Compound	Space group	System	Functional	Remark	Result
a-Sc0.7Mg0.3O0.82N0.35 on top of monolayer WS2	-	-	r²SCAN	a learned potential made the glass; this method failed its lab check	density ρ of the insulating film 3.471 g/cc; ion-clamped dielectric constant of the insulator 4.699
BaAuAl2	R-3m	197Au Mössbauer spectrum	r²SCAN	-	Au quadrupole splitting 2.09 mm/s; electric field gradient V_zz at Au 19.7 ×10²¹ V/m²; electric field gradient asymmetry η at the gold nucleus 0.00
SrCuScS3	Cmcm	holes	HSE06 + SOC	-	Seebeck coefficient S at T = 900 K and doping concentration 1e+18 cm⁻³ 688 μV/K; Seebeck coefficient S at T = 900 K and doping concentration 1e+19 cm⁻³ 491 μV/K; Seebeck coefficient S at T = 900 K and doping concentration 1e+20 cm⁻³ 299 μV/K; Seebeck coefficient S at T = 900 K and doping concentration 1e+21 cm⁻³ 134 μV/K
orthorhombic NiB (110)/hexagonal CaTa4O11 (10-12) interface	-	-	r2SCAN+rVV10	-	interfacial dipole 0.24 eV
Rh3IrZn2	P4/mmm	193Ir Mössbauer spectrum	r²SCAN	-	Ir quadrupole splitting -1.33 mm/s; electric field gradient V_zz at Ir -8.63 ×10²¹ V/m²; electric field gradient asymmetry η at the iridium nucleus 0.00
SrCa2WO6	R3	-	r²SCAN	-	rms displacement of O along c at 298 K 0.096 Å; square root of the mean-square displacement (MSD) of O along an axis normal to c at 298 K 0.093 Å
h-BN	-	substitutional rhenium impurity at the boron site	r2SCAN+rVV10 with HSE06 band edges	-	zero-phonon energy for electron capture at a centre of charge +1 3.24 eV; d_FC (electron capture, initial charge state +1) 0.45 eV; average phonon energy for electron capture in charge state +1 107 meV; emission maximum assuming radiative electron capture by a center of charge +1 2.79 eV; emission linewidth at 300 K for electron capture by the +1 charge state 0.53 eV
pseudobrookite Fe2TiO5	-	-	r2SCAN + SOC	-	magnetocrystalline anisotropy constant 0.25 MJ/m³; MCA energy 0.073 meV per magnetic atom
Al4CO4	Cmc21	substitutional vanadium impurity at the aluminum site, 4a (0, 0.4, 0.08)	r2SCAN with HSE06 band edges	-	zero-phonon line energy E_ZPL for capture of a hole by the defect with charge 0 2.60 eV; relaxation energy E_rel (hole capture, initial charge 0) 0.85 eV; mean phonon energy E_ph for capture of a hole by the 0 charge state 92 meV; lower bound on the HR factor for hole capture at charge 0 9.2; crossing-point barrier for nonradiative multiphonon hole capture by the center in charge state 0 0.91 eV; emission peak energy for radiative hole capture in charge state 0 1.75 eV
CoNiCuAl	F-43m	-	r2SCAN + SOC	-	m_orb(Al) for M ∥ [1 −1 1] -0.002 μ_B; m_orb(Al) for M ∥ [110] 0.001 μ_B
AgNiIrF6	P-31c	193Ir Mössbauer spectrum	r²SCAN	-	Ir quadrupole splitting -0.53 mm/s; electric field gradient V_zz at Ir -3.42 ×10²¹ V/m²; electric field gradient asymmetry η at the iridium nucleus 0.00
Sr4PtAu	P4/mmm	-	r²SCAN	-	electric field gradient V_zz at Pt 0.54 ×10²¹ V/m²; electric field gradient asymmetry η at the platinum nucleus 0.00
kesterite Cu2ZnSnS4	-	based on the r2SCAN crystal structure	G0W0 and the Wannier-Mott model, for the lowest exciton, which may be dark or indirect	with the binding by the Wannier–Mott model	theoretical optical bandgap 1.17 eV
Ti4Mn2In5	P2/m	-	r²SCAN	-	energy above the hull (EAH) 45 meV per atom
Ra3Yb2O5Te	P4/mmm	-	r²SCAN	-	minimum Yb–O interatomic distance 2.09 Å; minimum Ra–O interatomic distance 2.81 Å; minimum Ra–Te interatomic distance 3.71 Å
IrGa2	Cmcm	-	HSE06 + SOC	-	Seebeck coefficient S (undoped, DOS scattering, 900 K) 6 μV/K
GaCrCl2F	P4/mmm	-	r2SCAN + SOC	-	m_L(Cr) with spins along the c direction 0.001 μ_B
PdCu2Au2Zn2	C2/m	197Au Mössbauer spectrum	r²SCAN	-	Au quadrupole splitting 0.98 mm/s; electric field gradient V_zz at Au 8.03 ×10²¹ V/m²; electric field gradient asymmetry η at the gold nucleus 0.98
YAuGe	P-62m	197Au Mössbauer spectrum	r²SCAN	-	Au quadrupole splitting -1.07 mm/s; electric field gradient V_zz at Au -9.57 ×10²¹ V/m²; electric field gradient asymmetry η at the gold nucleus 0.56
PrCuPb	P63/mmc	-	r²SCAN	-	C* 6
CaMg2Au2Zn2	R-3m	-	r²SCAN	-	electric field gradient V_zz at Au 21.2 ×10²¹ V/m²; electric field gradient asymmetry η at the gold nucleus 0.00; Au NQCC (absolute value) 280 MHz; highest pure quadrupole resonance frequency of gold 140 MHz
FePt2Ag	R-3m	-	r2SCAN + SOC	-	m_L(Pt) with spins along the c direction 0.060 μ_B; Fe orbital magnetic moment (spin quantization axis along a) 0.040 μ_B; Pt orbital magnetic moment (spin quantization axis along a) 0.074 μ_B
cubic BaF2	Fm-3m	substitutional lanthanum impurity at the barium site, optimal growth conditions for forming the defect	r2SCAN with HSE06 band edges	further charges may be stable	ΔE_f(q = +1) with the Fermi energy at the VBM -7.24 eV
Ca2RhIr2	Immm	-	r²SCAN	-	electric field gradient asymmetry η at the rhodium nucleus 0.13